First-principles data

formula & symmetry & case & theory & result \\
\hline
Sr$_5$Pd$_2$Ag & Fmmm & - & optB88-vdW & D(E) averaged from about 0.4 eV below to about 0.4 eV above E$_F$ 0.609 states/eV per atom \\
Ir & - & (0001) film, about 13 Å thick, with Pd for the outermost Ir & HISS+SOC & D(E) averaged from about 0.2 eV below to about 0.2 eV above E$_F$ 0.881 states/eV per atom \\